At the r2SCAN meta-GGA level, the (101) surface of Ta3IrRh2 (space group P4/mmm) (8.3 Å film) shows a workfunction of 4.4 eV.
At the r2SCAN+SOC level, the (001) surface of SrMg2Pt (space group Cmcm) (12.2 Å film) shows a workfunction of 3.3 eV.
According to r2SCAN+D3(BJ), the (110) face of intermetallic ScPdIn2 (space group C2/m) (11.2 Å thick film) has a workfunction of 4.0 eV.
According to DFT-LDA, the (001) face of BaSi2 (barium disilicide) (space group P4_332) (8.3 Å thick film) has a workfunction of 3.4 eV.
At the HSE06 hybrid DFT level, the (001) face of intermetallic MnCoPt2Ni2 (space group P2/m) (12.7 Å thick film) shows a workfunction of 4.6 eV.
According to vdW-DF2, the (010) face of intermetallic Ru5Rh (space group Cm) (8.1 Å thick film) has a workfunction of 4.4 eV.
According to DFT (PBEsol), the (100) face of intermetallic Sn2HgBi2 (space group P-1) (17.6 Å thick film) has a workfunction of 4.1 eV.
According to DFT (PBEsol), the (100) surface of Ag2CuIn4 (space group C2/m) (11.9 Å film) (remark: doubtful) has a workfunction of 4.0 eV.
According to r2SCAN meta-GGA, the (010) surface of FeTi2Si2 (space group C2/m) (3.7 Å film) has a workfunction of 4.5 eV.
According to SCAN+rVV10, the (10-10) face of intermetallic Mg3Ir2RhIn3 (space group P-62m) (19.9 Å thick film) has a workfunction of 4.3 eV.
According to r2SCAN meta-GGA, Pd substituting for Cu in a sheet of Cu2SnCl6 (1 in 8) (remark: doubtful) has a workfunction of 5.0 eV.
At the HSE06 hybrid DFT level, the (010) face of intermetallic SrPdNiGa5 (space group Imm2) (17.8 Å thick film) shows a workfunction of 3.9 eV.
According to r2SCAN meta-GGA, the (001) face of intermetallic FePd5Cu6 (space group Immm) (17.2 Å thick film) has a workfunction of 4.8 eV.
At the r2SCAN+D3(BJ) level, the (10-10) face of indium bismuth oxide InBiO2 (space group P6_3/mmc) (8.7 Å thick film) (remark: doubtful) shows a workfunction of 4.2 eV.
According to r2SCAN meta-GGA, the (001) face of intermetallic BaSr2Pd (space group Cmcm) (15.5 Å thick film) has a workfunction of 2.5 eV.
According to optB88-vdW, the (10-11) surface of CaMg6Zn6 (space group P6/mmm) (12.6 Å film) has a workfunction of 3.3 eV.
At the HISS level, the (10-10) face of La3CSb (space group P6_3/mmc) (12.1 Å thick film) shows a workfunction of 3.0 eV.
At the HSE06 hybrid DFT level, the (100) face of Pd8SbSe2 (space group C2/m) (20.9 Å thick film) (remark: doubtful: the k-mesh, or the interpolation on it, may be too coarse) shows a workfunction of 4.8 eV.
At the optB88-vdW level, the (010) face of strontium lanthanum iridium germanide SrLaIr2Ge4 (space group Amm2) (6.6 Å thick film) shows a workfunction of 3.5 eV.
At the HSE06 hybrid DFT level, the (10-11) face of intermetallic Ag2CuAl2 (space group R-3m) (9.9 Å thick film) shows a workfunction of 4.0 eV.
At the DFT (PBEsol) level, the (110) face of intermetallic CrRh4 (space group I4/m) (4.2 Å thick film) shows a workfunction of 4.7 eV.
According to vdW-DF-cx, the (110) face of intermetallic Au2GaSn2 (space group Cmc2_1) (8.1 Å thick film) (remark: doubtful) has a workfunction of 4.1 eV.
According to HSE06 hybrid DFT, a (110)-oriented slab of intermetallic TiTaMnIr (thickness of about 9 Å, with substitution of the outermost Ir by Pd) has a workfunction of 4.6 eV.
At the DFT (PBEsol) level, the (001) face of intermetallic ScRu4Sn6 (space group I-42m) (9.8 Å thick film) shows a workfunction of 4.7 eV.